First-principles data

r2SCAN+rVV10 run on CaF2(111), reaction Ca* + 2 F* + 2 HBr(g) → Ca vacancy + CaBr2(g) + 2 HF(g) at a top Ca atom (originally bonded to 7 F), in-plane supercell area: 1.52 nm2 (remark: this method missed its lab check on which materials etch) finished: overall reaction energy per atom removed = 5.89 eV
RPBE//r2SCAN+rVV10 run on CdF2(111), reaction Cd* + 2 F* + Si(CH3)3(OCH3)(g) → Cd vacancy + CdF(OCH3)(g) + SiF(CH3)3(g) at a top Cd atom (originally bonded to 7 F), in-plane supercell area: 1.50 nm2 (remark: r2SCAN+rVV10 missed its lab check on which materials etch) finished: overall reaction energy per atom removed = 2.22 eV
r2SCAN+rVV10 run on HfF4(-111), reaction Hf* + 4 F* + 4 SiCl4(g) → Hf vacancy + HfCl4(g) + 4 SiFCl3(g) at a top Hf atom (originally bonded to 6 F), 1.78 nm² cell (remark: this method missed its lab check on which materials etch) finished: overall reaction energy per atom removed = 1.55 eV
r2SCAN+rVV10 run on six-coordinated surface site of ScF3(100), reaction Sc* + 3 F* + 3 HNMe2(g) → Sc vacancy + Sc(NMe2)3(g) + 3 HF(g) at a top Sc atom (originally bonded to 6 F), in-plane supercell area: 1.62 nm2 (remark: this method missed its lab check on which materials etch; includes a rearrangement of the surface; the vacancy's form may be peculiar to r2SCAN+rVV10) finished: overall reaction energy per atom removed = 8.67 eV